First-principles data

| Crystal | Theory | Remark | Result |
|---|---|---|---|
| Ag adatom on Zr(0001) | transition-state theory on PBEsol | the same calculation in r2SCAN+rVV10 missed its lab check on barriers; only a scale, as the barrier is under 3 kT | per-path rate constant for hopping in the lowest-barrier direction at 25 °C 1.9e+11 s⁻¹; per-path rate constant for hopping in the lowest-barrier direction at 100 °C 2.8e+11 s⁻¹; per-path rate constant for hopping in the lowest-barrier direction at 250 °C 4.4e+11 s⁻¹; per-path rate constant for hopping in the lowest-barrier direction at 400 °C 5.7e+11 s⁻¹ |
| isolated Mn atom adsorbed on 1L-WSe2 at +3% biaxial strain | transition-state theory on rev-vdW-DF2 with r²SCAN+rVV10's prefactor | the same calculation in r2SCAN+rVV10 missed its lab check on barriers; a closer site of lower spin may have been missed | per-path rate constant for hopping in the lowest-barrier direction at 25 °C 1.3e+10 s⁻¹; per-path rate constant for hopping in the lowest-barrier direction at 100 °C 4e+10 s⁻¹; per-path rate constant for hopping in the lowest-barrier direction at 250 °C 1.5e+11 s⁻¹ |
| a single Na adatom on Ni(100) | transition-state theory on r²SCAN+rVV10 with RPBE's prefactor | this method missed its lab check on barriers; only a scale, as the barrier is under 3 kT | per-path rate constant for hopping in the lowest-barrier direction at 25 °C 1.3e+11 s⁻¹; per-path rate constant for hopping in the lowest-barrier direction at 100 °C 2.1e+11 s⁻¹; per-path rate constant for hopping in the lowest-barrier direction at 250 °C 3.9e+11 s⁻¹; per-path rate constant for hopping in the lowest-barrier direction at 400 °C 5.5e+11 s⁻¹ |
| Mn adatom on Rh(100) | transition-state theory on r²SCAN+rVV10 | this method missed its lab check on barriers | per-path rate constant for hopping in the lowest-barrier direction at 25 °C 49 s⁻¹; per-path rate constant for hopping in the lowest-barrier direction at 100 °C 7400 s⁻¹; per-path rate constant for hopping in the lowest-barrier direction at 250 °C 2.2e+06 s⁻¹; per-path rate constant for hopping in the lowest-barrier direction at 400 °C 5.3e+07 s⁻¹ |